Computed values

Q: What does WC give for Ba₂O₆TiZr [Fm3̄m] (initially in the Fm-3m phase)?
A: The ΔEf is -3.45 eV/atom.

Q: What does GGA-PBEsol give for O₅TiW [Pm] (2.5 GPa)?
A: The hole effective mass (harmonic mean over directions) is 1.883 m₀.